Q: What does TPSS give for ThGeTe in #139 (remark: doubtful: it includes the strain energy of another functional's geometry)?
A: The formation energy is -1.08 eV per atom.

Task: estimate the vdW-DF-cx result for the scandium titanium nitride Sc3TiN4 in #221 (remark: doubtful: it includes the strain energy of another functional's geometry).
Answer: formation energy -2.11 eV per atom

Task: estimate the GGA-PBE result for kyawthuite (bismuth antimonate).
Answer: formation energy -1.35 eV per atom

Task: estimate the r2SCAN meta-GGA result for the Y-Ni-Pt compound YNi2Pt3 in #65 (remark: doubtful: it includes the strain energy of another functional's geometry).
Answer: formation energy -0.67 eV per atom

Task: estimate the vdW-DF-cx result for Ta2SeS4 in C2/m.
Answer: formation energy -1.05 eV per atom

Task: estimate the GGA-PBE result for Pb3SiGe4 in P-43m.
Answer: formation energy 0.24 eV per atom

Q: What does GGA-PBE give for ordered Sn0.25Ge0.75S0.375Se0.625 in #6 (remark: doubtful: it includes the strain energy of another functional's geometry)?
A: The formation energy is -0.28 eV per atom.

Task: estimate the GGA-PBEsol result for ordered AlP0.5As0.5 in #26.
Answer: formation energy -0.50 eV per atom